First-principles data

We ran PBE on Li2AgF4 in Cmmm and found that its lattice constant a is 6.180 angstrom, its b is 8.674 angstrom, its lattice parameter c is 3.306 angstrom, its crystal density is 3.706 g/cm³ and its average distance from each atom to its closest neighbor is 1.927 angstrom.
When LaAgOTe in P3m1 is calculated with PBEsol, the lattice constant a is 4.224 angstrom, the lattice parameter c is 6.503 angstrom, the crystal density is 6.452 g/cm³ and the average distance from each atom to its closest neighbor is 2.427 angstrom.
We ran PBE on InTaO4 in Cmmm and found that its lattice constant a is 6.833 angstrom, its b is 7.097 angstrom, its lattice parameter c is 3.166 angstrom, its crystal density is 7.783 g/cm³, its average distance from each atom to its closest neighbor is 2.023 angstrom and its smallest first-neighbour distance of indium is 2.140 angstrom.
When FeCoPdNi in Pmmm (ε_[010] = -1.5%, uniaxial) is calculated with PBEsol, the lattice constant a is 3.598 angstrom, the b is 3.533 angstrom, the lattice parameter c is 3.704 angstrom, the crystal density is 9.870 g/cm³, the average distance from each atom to its closest neighbor is 2.521 angstrom and the smallest first-neighbour distance of palladium is 2.521 angstrom.